DFT results

Formula	Symmetry	Case	Theory	Remark	Result
half-Heusler MnPtSb	-	neutral V_Pt defect, 24 atoms/cell	optB88-vdW	-	N(E) within ~0.4 eV of E_F 0.352 states/eV per atom; electron spin polarization in an energy window around E_F 49.14 %; total spin moment m_s of the cell 32.13 μB; maximum local spin moment 3.847 μB
La3Sn7	Cmmm, No. 65	In_Sn defect (site 2 of 4), 14.3% In substitution	LDA	-	N(E) within ~0.4 eV of E_F 0.570 states/eV per atom
In6As2Sb3P	Cm, No. 8	-	revPBE	-	N(E) within ~0.4 eV of E_F 0.372 states/eV per atom
TaTiAl6	P-6m2, No. 187	neutral Ti_Al defect (site 1 of 2), 24 atoms/cell	PBEsol	-	N(E) within ~0.4 eV of E_F 0.589 states/eV per atom
Ti2SSe3	P3m1, No. 156	neutral V_Se defect (site 2 of 3), 24 atoms/cell	LDA	doubtful	N(E) within ~0.4 eV of E_F 0.452 states/eV per atom
Hf2NbTi3C6	C2/m, No. 12	-	r2SCAN	-	N(E) within ~0.4 eV of E_F 0.187 states/eV per atom
ZrTiS2Se2	P-3m1	-	r2SCAN+rVV10	-	N(E) within ~0.4 eV of E_F 0.137 states/eV per atom
Mo3Si5C8	P3m1, No. 156	N_C defect (site 4 of 8), 12.5% N substitution	r2SCAN	-	N(E) within ~0.4 eV of E_F 0.397 states/eV per atom
WReS3Se	P3m1, No. 156	-	r2SCAN+rVV10	-	N(E) within ~0.4 eV of E_F 0.361 states/eV per atom
V2Si3C5	P3m1, No. 156	neutral C_Si defect (site 2 of 3), 40 atoms/cell	LDA	-	N(E) within ~0.4 eV of E_F 0.400 states/eV per atom; total spin moment m_s of the cell 0.000 μB; maximum local spin moment 0.000 μB
Ir2PdNi3Si3	Amm2, No. 38	-	r2SCAN+rVV10	-	N(E) within ~0.4 eV of E_F 0.447 states/eV per atom
LaAgAl3	I4mm, No. 107	Sn_Al defect (5-fold site), 1/27 substitution	PBE	-	N(E) within ~0.4 eV of E_F 0.317 states/eV per atom